DFT results

Within RPBE ΔSCF on r²SCAN+rVV10 geometries, a surface Ru atom (bonded to H, 6 Al and 4 Ru, and to C and B of the adsorbate; 0.1 Å above the adsorbate-free surface's top heavy atom; one of 2 alike) beside intact adsorbed BMe3 on bare (110) face of RuAl (1.00 nm⁻² coverage) (remark: its lab check passed, but had no case like this) is found to have a Ru 3d5/2 binding energy shift relative to the substrate peak of 0.18 eV.